crystal	symmetry	method	result
Ta3K2Cl9	C2/m	r²SCAN+rVV10	me* (12° from [100]) 2.9 m_e; me* at 12° from the ab-plane normal 3.0 m_e; electron effective mass me* along the b direction 5.3 m_e
Pu2IBr3	C2/m	r²SCAN+rVV10	V/N 33.0 Å^3/atom